Computed values

compound; system; theory; remark; result
reaction Rh(acac)(cod)* → Rh(cod)* + acac* on Rh(111) precovered with 10.2 Si per nm²; 1.57 nm² cell, acac: acetylacetonate, cod: 1,5-cyclooctadiene; harmonic transition-state theory on r²SCAN+rVV10//rev-vdW-DF2; "the same calculation in rev-vdW-DF2 missed its lab check on clean surfaces' barriers; a bond is so stretched that an adsorbate may be little more than its pieces; an adsorbed state may be short-lived; only an estimate, as no saddle converged; the slab's lower magnetic state isn't used; may be too fast, as any rise to the separated fragments isn't counted"; "log10 k_fwd (s⁻¹) at 200 °C 9.3; log10 k_fwd (s⁻¹) at 300 °C 9.9; log10 k_fwd (s⁻¹) at 400 °C 10.3"
reaction Mo(CH2CHCH2)Cp(CO)2* + O* → Mo(CH2CHCH2)Cp(CO)* + CO2* on Mo(321); -; harmonic transition-state theory on rev-vdW-DF2; "this method missed its lab check on barriers; an adsorbate's ring lies on the surface, and has nearly left its metal; the barrier may be too low, as DFT didn't follow the whole path"; "base-10 logarithm of the per-site forward rate constant in s⁻¹ at 200 °C and unit coverages -11.7; base-10 logarithm of the per-site forward rate constant in s⁻¹ at 300 °C and unit coverages -7.3; base-10 logarithm of the per-site forward rate constant in s⁻¹ at 400 °C and unit coverages -4.3; log₁₀(k_−1/s⁻¹), reverse step, per site with θ = 1 for each reacting adsorbate, T = 300 °C -3.5"
the reaction Al(dmap)Cl* → AlCl* + dmap* on Al-terminated NiAl(100); dmap: 1-dimethylamino-2-propoxide; harmonic transition-state theory on optB88-vdW//rev-vdW-DF2; "the same calculation in rev-vdW-DF2 missed its lab check on barriers; DFT didn't follow the whole path"; "log10 k_fwd (s⁻¹) at 200 °C 6.0; log10 k_fwd (s⁻¹) at 300 °C 7.2; log10 k_fwd (s⁻¹) at 400 °C 8.1; log₁₀(k_−1/s⁻¹), reverse step, per site with θ = 1 for each reacting adsorbate, T = 300 °C 5.0"
the reaction Ni(iPr-dad)* + O* → Ni* + CH3CH(CH3)NCH(O)CHNCH(CH3)CH3* on Ni(111); iPr-dad: 1,4-diisopropyl-1,4-diazabutadiene; harmonic transition-state theory on optB88-vdW//rev-vdW-DF2; "the same calculation in rev-vdW-DF2 missed its lab check on barriers; the saddle is only one stage's, and another may be higher; DFT didn't follow the whole path"; "base-10 logarithm of the per-site forward rate constant in s⁻¹ at 200 °C and unit coverages -5.8; base-10 logarithm of the per-site forward rate constant in s⁻¹ at 300 °C and unit coverages -2.4; base-10 logarithm of the per-site forward rate constant in s⁻¹ at 400 °C and unit coverages -0.1; log₁₀(k_−1/s⁻¹), reverse step, per site with θ = 1 for each reacting adsorbate, T = 300 °C 10.2"
reaction Ti(N(CH3)2)3(Cp)* → Ti(cyclo[CCHCHCHCH])(N(CH3)2)3* + H* on Si-terminated C54-TiSi2(111) precovered with 4.4 I per nm²; surface cell area 1.82 nm²; harmonic transition-state theory on r²SCAN+rVV10//rev-vdW-DF2; "the same calculation in rev-vdW-DF2 missed its lab check on clean surfaces' barriers; the layer rearranges into a higher form than its reference, and a lower one may exist; may be too fast, as any rise to the separated fragments isn't counted"; "log10 k_fwd (s⁻¹) at 200 °C -0.4; log10 k_fwd (s⁻¹) at 300 °C 1.5; log10 k_fwd (s⁻¹) at 400 °C 2.9; log10(reaction probability per collision from the gas) at 300 °C, site blocking by the layer ignored -11.8"
the reaction CH2C(CH)O* → CH2C(C)O* + H* on Al/Ru-terminated RuAl(110); -; harmonic transition-state theory on RPBE//rev-vdW-DF2; -; "log10 k_fwd (s⁻¹) at 200 °C 5.9; log10 k_fwd (s⁻¹) at 300 °C 7.2; log10 k_fwd (s⁻¹) at 400 °C 8.1; log₁₀(k_−1/s⁻¹), reverse step, per site with θ = 1 for each reacting adsorbate, T = 300 °C 6.6"
reaction Ir(EtCp)(chd)* + O* → Ir(cyclo[CH2CHCHCHCHCH])(EtCp)* + OH* on Ir(100); chd: 1,3-cyclohexadiene; harmonic transition-state theory on RPBE//rev-vdW-DF2; "an adsorbed state has a lower form, perhaps behind a barrier; a lower path, on which other bonds change too, may exist"; "base-10 logarithm of the per-site forward rate constant in s⁻¹ at 200 °C and unit coverages -2.6; base-10 logarithm of the per-site forward rate constant in s⁻¹ at 300 °C and unit coverages 0.0; base-10 logarithm of the per-site forward rate constant in s⁻¹ at 400 °C and unit coverages 1.8"
CH3NH2* → CH3NH* + H* on the Al-terminated Ni2Al3(10-11) surface; -; harmonic transition-state theory on r²SCAN+rVV10//rev-vdW-DF2; the same calculation in rev-vdW-DF2 missed its lab check on barriers; "log10 k_fwd (s⁻¹) at 200 °C 5.2; log10 k_fwd (s⁻¹) at 300 °C 6.5; log10 k_fwd (s⁻¹) at 400 °C 7.5; log₁₀(k_−1/s⁻¹), reverse step, per site with θ = 1 for each reacting adsorbate, T = 300 °C -2.0; log10 of the reaction probability per incident gas molecule at 300 °C 0.0"
CH3CH2OH(a) → CH3CHOH(a) + H(a) on the Ru(0001) surface with a preadsorbed chlorine density of 5.9 atoms/nm²; surface cell area 1.02 nm²; harmonic transition-state theory on r²SCAN+rVV10//rev-vdW-DF2; the same calculation in rev-vdW-DF2 missed its lab check on clean surfaces' barriers; "log10 k_fwd (s⁻¹) at 200 °C 3.4; log10 k_fwd (s⁻¹) at 300 °C 4.8; log10 k_fwd (s⁻¹) at 400 °C 5.9; log₁₀(k_−1/s⁻¹), reverse step, per site with θ = 1 for each reacting adsorbate, T = 300 °C 7.6"
surface reaction NH3* + O* → NH2* + OH* on D0₂₃-structured ZrAl3(110) terminated by Al; -; harmonic transition-state theory on optB88-vdW//rev-vdW-DF2; "the same calculation in rev-vdW-DF2 missed its lab check on barriers; the barrier may be too low, as DFT didn't follow the whole path"; "base-10 logarithm of the per-site forward rate constant in s⁻¹ at 200 °C and unit coverages 4.5; base-10 logarithm of the per-site forward rate constant in s⁻¹ at 300 °C and unit coverages 5.7; base-10 logarithm of the per-site forward rate constant in s⁻¹ at 400 °C and unit coverages 6.6; log₁₀(k_−1/s⁻¹), reverse step, per site with θ = 1 for each reacting adsorbate, T = 300 °C 3.8"
dissociation of adsorbed cyclo[CH(CH3)CH2CH2CH2CH2] into adsorbed cyclo[C(CH3)CH2CH2CH2CH2] and adsorbed H on the Si-terminated ZrSi2(021) slab (axis convention c < a < b); -; harmonic transition-state theory on rev-vdW-DF2; this method missed its lab check on barriers; "log10 k_fwd (s⁻¹) at 200 °C 3.0; log10 k_fwd (s⁻¹) at 300 °C 4.7; log10 k_fwd (s⁻¹) at 400 °C 6.0; log₁₀(k_−1/s⁻¹), reverse step, per site with θ = 1 for each reacting adsorbate, T = 300 °C 0.7; log10 of the reaction probability per incident gas molecule at 300 °C -7.6"
the reaction HI* → H* + I* on Si-terminated TaSi2(10-12) precovered with 7.9 Si per nm²; 1.53 nm² cell; harmonic transition-state theory on r²SCAN+rVV10//rev-vdW-DF2; the same calculation in rev-vdW-DF2 missed its lab check on clean surfaces' barriers; "log10 k_fwd (s⁻¹) at 200 °C 11.2; log10 k_fwd (s⁻¹) at 300 °C 11.3; log10 k_fwd (s⁻¹) at 400 °C 11.4; log10 of the reaction probability per incident gas molecule at 300 °C -0.4"
SiCl2CH2CHCH2(a) → CH2CHCH2(a) + SiCl2(a), CoSi2(110), Co/Si termination; -; harmonic transition-state theory on optB88-vdW//rev-vdW-DF2; the same calculation in rev-vdW-DF2 missed its lab check on barriers; "log10 k_fwd (s⁻¹) at 200 °C 0.3; log10 k_fwd (s⁻¹) at 300 °C 2.5; log10 k_fwd (s⁻¹) at 400 °C 4.0; log₁₀(k_−1/s⁻¹), reverse step, per site with θ = 1 for each reacting adsorbate, T = 300 °C 7.8"
surface reaction Ni(CH2CHCH2)2(ads) → Ni(CH2CHCH2)(CH2CHCH)(ads) + H(ads) on Ni/Si-terminated NiSi(111) initially covered with CH3 at 5.2 per nm²; surface cell area 1.16 nm²; harmonic transition-state theory on optB88-vdW//rev-vdW-DF2; "the same calculation in rev-vdW-DF2 missed its lab check on clean surfaces' barriers; the surface itself rearranges; the layer rearranges into a higher form than its reference, and a lower one may exist; may be too fast, as any rise to the separated fragments isn't counted"; "log10 k_fwd (s⁻¹) at 200 °C -6.2; log10 k_fwd (s⁻¹) at 300 °C -3.5; log10 k_fwd (s⁻¹) at 400 °C -1.5; log10(reaction probability per collision from the gas) at 300 °C, site blocking by the layer ignored -14.7"
reaction Hf(N(CH3)2)3(Cp)* + H* → Hf(N(CH3)2)3* + CpH* on Si-terminated HfSi(210) (axes b < c < a); -; harmonic transition-state theory on r²SCAN+rVV10//rev-vdW-DF2; "the same calculation in rev-vdW-DF2 missed its lab check on barriers; the path may rise further; only an estimate, as no saddle converged"; "base-10 logarithm of the per-site forward rate constant in s⁻¹ at 200 °C and unit coverages 6.2; base-10 logarithm of the per-site forward rate constant in s⁻¹ at 300 °C and unit coverages 7.3; base-10 logarithm of the per-site forward rate constant in s⁻¹ at 400 °C and unit coverages 8.0; log₁₀(k_−1/s⁻¹), reverse step, per site with θ = 1 for each reacting adsorbate, T = 300 °C 0.4"
adsorbed CCCHC(C)O → adsorbed CCCHCC + adsorbed O on θ-CuAl2(101) with Al/Cu termination; -; harmonic transition-state theory on r²SCAN+rVV10//rev-vdW-DF2; "the same calculation in rev-vdW-DF2 missed its lab check on barriers; the surface itself rearranges; a much lower path may exist"; "log10 k_fwd (s⁻¹) at 200 °C 0.9; log10 k_fwd (s⁻¹) at 300 °C 3.0; log10 k_fwd (s⁻¹) at 400 °C 4.6; log₁₀(k_−1/s⁻¹), reverse step, per site with θ = 1 for each reacting adsorbate, T = 300 °C -4.4"